First-principles data

Q: What does a photodiode's simulation (drift-diffusion, with HSE06's gap and carriers and r²SCAN+rVV10's spectrum) give for Cd2ZnTe3 (Imm2) (remark: for evenly absorbed light, since the calculation absorbs none)?
A: The saturation current density is 902.9 A/cm².

Q: What does a photodiode's simulation (drift-diffusion, with HSE06's gap and carriers and r²SCAN+rVV10's spectrum) give for mercury zinc sulfide (Hg2ZnS3) (Imm2)?
A: The saturation current density is 1353.3 A/cm² and the quantum efficiency at 850 nm is 98 %.

Task: estimate the a photodiode's simulation (drift-diffusion, with HSE06's gap and AMSET on r²SCAN's bands) result for ordered NaIn0.5Al0.5Te2 (I-4).
Answer: saturation current density 729.1 A/cm² and quantum efficiency at 213 nm 100 %

Q: What does a photodiode's simulation (drift-diffusion, with HSE06's gap and carriers and r²SCAN's spectrum) give for yttrium gallium oxide (Y3GaO6) (Cmc2_1) (remark: for evenly absorbed light, since the calculation absorbs none)?
A: The saturation current density is 1508.1 A/cm².

Q: What does a photodiode's simulation (drift-diffusion, with HSE06's gap and carriers and r²SCAN's spectrum) give for AgBi3O6 (P2/m) (remark: for evenly absorbed light, since the calculation absorbs none)?
A: The saturation current density is 237.1 A/cm².

Task: estimate the a photodiode's simulation (drift-diffusion, with HSE06's gap and carriers and r²SCAN's spectrum) result for magnesium molybdenum oxide (Mg3MoO6) (R3) (remark: for evenly absorbed light, since the calculation absorbs none).
Answer: saturation current density 768.3 A/cm²